ωB97M-V//r2SCAN+rVV10 run on six-coordinated surface site of ScF3(100), reaction Sc* + 3 F* + CH3OH(g) → Sc vacancy + ScF2(OCH3)(g) + HF(g) at a top Sc atom (originally bonded to 6 F), 1.62 nm² cell (remark: r2SCAN+rVV10 missed its lab check on which materials etch; includes a rearrangement of the surface; the vacancy's form may be peculiar to r2SCAN+rVV10) finished: ΔE_overall per atom removed = 5.07 eV
transition-state theory on PBEsol with r2SCAN+rVV10's prefactor run on one Au adatom on strained Ta(110) (ε_xx = ε_yy = +1.5%) (remark: not checked against measurements) finished: site-to-site jump frequency per path along the easiest direction at 25 °C = 61000 s⁻¹, site-to-site jump frequency per path along the easiest direction at 100 °C = 1.6e+06 s⁻¹, site-to-site jump frequency per path along the easiest direction at 250 °C = 6.7e+07 s⁻¹, site-to-site jump frequency per path along the easiest direction at 400 °C = 5.3e+08 s⁻¹
RPBE//rev-vdW-DF2 run on Ru(acac)3(a) + H(a) = Ru(acac)2(a) + Hacac(a) on Ru(10-15), Hacac: acetylacetone (enol), acac: acetylacetonate (remark: the path may rise further; the barrier may be far too high, as the path may not begin at the reactant's lowest pose; only an estimate, as no saddle converged) finished: activation energy relative to the separately adsorbed reactants = 0.49 eV
transition-state theory on r2SCAN+rVV10 run on β-Si3N4(0001) with mixed NH2 (6.0 per nm²) and NH (6.0 per nm²) termination, reaction N-H* + HfCl4 → N-HfCl3* + HCl (first ligand exchange), 1.50 nm² cell (remark: this method missed its lab check on barriers; a higher saddle may lie on the way; a lower path may exist; the products lie above the transition state) finished: log10(k/s⁻¹) from the adsorbed state at 100 °C = 2.3, log10(k/s⁻¹) from the adsorbed state at 200 °C = 4.5, log10(k/s⁻¹) from the adsorbed state at 300 °C = 6.0, log10(k/s⁻¹) from the adsorbed state at 400 °C = 7.1
r2SCAN on r2SCAN+rVV10 geometries run on Sb-doped 2H-WSe2 (P63/mmc) with 1% of Se sites substituted (3.2×10²⁰ cm⁻³), bulk layered crystal, periodic array of neutral dopants, at the undoped r2SCAN+rVV10 lattice, no spin-orbit coupling (remark: not checked against measurements) finished: change in VBM energy due to doping, with the host atom cores as reference = 0.035 eV, spectral weight P_Km(k) of the valence band edge state = 97 %, antimony character of the valence band edge = 1.8 %, host-core-aligned shift of the conduction band minimum (CBM) with doping = 0.010 eV, band-unfolding weight of the CBM state = 99 %, Sb-projected weight of the conduction-band edge = 0.3 %
HSE06-D3(BJ)//r2SCAN+rVV10 run on NiCl2(10-14) with one added NiCl2 unit, reaction NiH2* → NiH2(g) at the added Ni atom (originally bonded to 4 Cl), 1.44 nm² cell (remark: not checked against measurements; a state may be metastable; another spin state is close in energy) finished: energy required for desorption of the etch product = 2.08 eV
HISS run on single O vacancy in the near-interface region of an amorphous Al2O3/(-201)-oriented β-Ga2O3 structure, 1.1 Å into the amorphous Al2O3 from interface 1, at a site bonded to 3 Al, Fermi level at the VBM of β-Ga2O3, against O2 molecules (remark: one site in one model; not converged with the cell's size; a lower structure may be missing; not checked against measurements) finished: defect formation energy in charge state +2 = -1.62 eV
HSE06 ΔSCF on r2SCAN geometries run on β-Ga2O3 (C2/m), Li incorporated on the Ga sublattice paired with S incorporated on the O sublattice, charge -2, on the O site with 3 Ga at 1.84 to 1.94 Å and the Ga site with 4 O at 1.84 to 1.87 Å, atom: S with 2 Ga at 2.24 Å, 1 Li at 2.27 Å and 2 O at 2.86 to 2.87 Å, part of the defect (remark: such values missed their lab check, which had only other elements) finished: S 2p core-level binding energy shift relative to substitutional S on the O site in charge state 0 = -1.62 eV
one-shot HSE06 on r2SCAN+rVV10 orbitals and geometries run on free-standing (101)-oriented anatase TiO2 film (I41/amd, 6 cation layers thick), 2×1 cell, bare, doped with 1 Zr for Ti per 39 Å² cell, dopants in the second cation layer (remark: not checked against measurements; one-shot gaps come out too wide in this compound; the k-mesh can miss a band edge) finished: E_vac − E_CBM at the surface near the dopants = 4.31 eV, EA (far face) = 4.23 eV, calculated bandgap energy (counting any surface states) = 4.16 eV
r2SCAN+rVV10 run on amorphous SiO2 with 4.1 OH per nm², gain peak (mostly the O-H stretch of OH bonded to Si) in the infrared difference spectrum (after less before, reacting groups only, field normal to the surface, 20 cm-1 line width) of the step O-H* + O-HfI3* → (O)2HfI2* + HI (earlier: HfI4 binds at O-H and loses I as HI), 1.5 nm² cell (remark: not checked against measurements; one small patch, and a learned potential made the glass; the product may have lower forms) finished: infrared intensity per cell of a single line as high as the gain peak = 14 km/mol
r²SCAN run on zinc-blende ZnSe, Cl incorporated on the Se sublattice, charge +1, atom: Zn with 3 Se at 2.41 Å and 1 Cl at 2.63 Å, 2.6 Å from the defect finished: net Bader charge on Zn in the ground state = 0.84 e, change in Zn Bader charge relative to the perfect crystal = 0.04 e
LAK on r2SCAN geometries run on amorphous In-Ga-Zn oxide (In:Ga:Zn = 2:1:2), In atom (neighbours O at 2.11, 2.11, 2.12, 2.21 and 2.24 Å; nearest metal Ga at 2.97 Å; 4.84 Å from the defect) at an O vacancy with one H 3.3 Å away (charge 0; as H on metal; the missing O was bonded to 1 In, 1 Ga and 1 Zn; the metals nearest to the vacant site are In at 1.7 Å, Zn at 2.1 Å, In at 2.2 Å, Ga at 3.4 Å and In at 3.5 Å) (remark: a learned potential made the glass; this form is never the stable one in HSE06) finished: local s spin magnetization inside the PAW sphere = 0.002 electrons, atomic p spin population (PAW sphere) = 0.001 electrons, atomic d spin population ρ_d within the PAW radius = 0.001 electrons
PBE0-D3(BJ)//ωB97X-D3(BJ) run on gas-phase conversion of MoCl4 to Mo(OOH)Cl3 via protonolysis by H2O2 with release of HCl (remark: the same calculation in ωB97M-V missed its lab check on transition metals' reaction enthalpies) finished: ΔH_rxn at 298 K = 1.6 kJ/mol
DFT-LDA run on ZrO2 (polar orthorhombic, No. 29) doped with Al and W on 6.25% and 3.12% of the cation sites respectively, stress-free, one quasi-random Zr29Al2WO64 cell, lowest unconstrained path found for polarization reversal in 32 formula units (remark: not checked against measurements) finished: energy barrier to polarisation reversal, ΔE_b = 15.7 meV per formula unit
rev-vdW-DF2 with spin-orbit coupling run on a bilayer of ZrSSe (Se-Zr-S from the bottom) on ZrSe2 in AbC BaC stacking, sites lettered from the bottom, anions in capitals, strained to a common lattice (remark: not checked against measurements; rough, as the gap is nearly or fully closed) finished: energy of the valence band top at the Gamma point measured from the vacuum level above = -5.561 eV, share of the VBM partial charge density in layer 1 from the bottom = 98 %, share of the VBM partial charge density in layer 2 from the bottom = 2 %, CBM energy at the M point referenced to the top-surface vacuum level = -5.411 eV, CBM weight on layer 1 from the bottom = 99 %, CBM weight on layer 2 from the bottom = 1 %
RPBE//rev-vdW-DF2 run on reaction Ni(Me-amd)* → Ni* + Me-amd* on Al-terminated Ni2Al3(10-11), Me-amd: N,N'-dimethylacetamidinate (remark: this method puts whole depositions too far uphill) finished: reaction energy with each species adsorbed separately = -0.39 eV